With ωB97M-V//r²SCAN+rVV10, we obtain for NMe3 adsorbed on bare monoclinic HfO2(-111) (coverage 0.76 per nm², intact) an adsorption energy (negative if bound) of -1.60 eV. Calculations on the aqueous cleavage of the Zr-O bond of Zr(OH)2F-OZr(OH)3 (a cluster model of ZrO2) by HF (3 further explicit waters, etchant at 1 mol/L, a path on which the metal first binds the new group) with ωB97M-V/C-PCM//B3LYP-D4 (remark: this method missed its lab check; the change with temperature is unreliable; the metal has fewer neighbors than in many solids, so may react far more easily than its film; the metal may hold too few waters; ωB97M-V's barriers on metals are below measured ones; forms with a further bridge, which can be much lower, were left out) yield a per-bond log10 TST rate (rate in s⁻¹) for 1 M etchant at T = 80 °C of 3.1. Calculations on the reaction Cu(Me-amd)* → Cu* + Me-amd* on Al-terminated θ-CuAl2(001) precovered with 16.4 H per nm² (1.46 nm² cell, Me-amd: N,N'-dimethylacetamidinate) with r²SCAN+rVV10//rev-vdW-DF2 (remark: the same calculation in rev-vdW-DF2 missed its lab check on clean surfaces' barriers; the saddle has no imaginary mode on a rigid slab; the surface itself rearranges; the layer rearranges into a higher form than its reference, and a lower one may exist; the search may have missed a lower arrangement of the layer; may include a further rebuilding of the surface) yield an E_TS relative to the gas-phase reactant of -4.84 eV. With B3LYP-D4/C-PCM, we obtain for the intermediate in the aqueous cleavage of the Si-O bond of SiH(CH3)2-OSiH3 (a cluster model of a silylated oxide or low-k film) by water (helped by H3PO4) (3 further explicit waters, etchant at 1 mol/L, associative path; at this point: adduct) an interatomic distance r(Si-O) for the bond to the departing group of 1.952 angstrom. With r²SCAN molecular dynamics, we obtain for one impact of a neutral 5 eV H atom on uncovered MgO(100) substrate (incident along the normal, on a line that passes 1.09 Å from O at the top and 1.11 Å from Mg at the top, slab at 0 K) (remark: the total energy wasn't well conserved; one trajectory, not a mean) a highest single-atom magnesium recoil energy in the target of 0.65 eV and a highest single-atom oxygen recoil energy in the target of 0.40 eV. With HSE06-D3(BJ)//r²SCAN+rVV10, we obtain for the reaction O-HfCl3* + H2O → O-HfCl2(OH)* + HCl (co-reactant's ligand exchange; following O-H* + HfCl4 → O-HfCl3* + HCl; the grafted Hf is bonded to one O and one OH of the surface) on non-crystalline InGaZnO4 with 6.9 surface OH per nm² (1.16 nm² cell) (remark: r2SCAN+rVV10 missed its lab check on barriers; a higher saddle may lie on the way; one patch of a glass that a learned potential made; other bonds change too; the reference surface relaxed to a lower form; the saddle may be that of another motion) an E_a from the adsorbed state of 1.28 eV, an apparent barrier referenced to separated reactants of 0.20 eV and an energetic span of the reaction path, desorption included (largest rise from any state to a later one) of 1.54 eV. Calculations on GaN with dual cation substitution by Be (25%) and Sn (25%) in the layered-hexagonal (h-BN-type) phase, layers held planar (stress-free, one quasi-random Ga24Be12Sn12N48 cell) with r2SCAN (remark: not checked against measurements) yield a unit-cell dimension a of 3.269 angstrom and a c-axis lattice parameter of 4.947 angstrom. With r2SCAN, we obtain for interstitial Ge diffusion in zircon-type HfSiO4 (path: the lowest for long-range travel along one line, charge +4) (remark: depends on the cell's size; a rival form or path lies close; not checked against measurements) a ΔP_min, lowest principal value of the transition-state elastic dipole tensor less the orientational average of the ground-state one (P > 0 for expansion) of -6.7 eV, a middle eigenvalue of ΔP = P_saddle − ⟨P_ground state⟩, with ⟨ ⟩ the average over orientations (positive for lattice expansion) of -4.4 eV and a maximum eigenvalue of the elastic dipole difference P_saddle − ⟨P_gs⟩, with ⟨ ⟩ the average over orientations (positive = expansive) of 7.0 eV.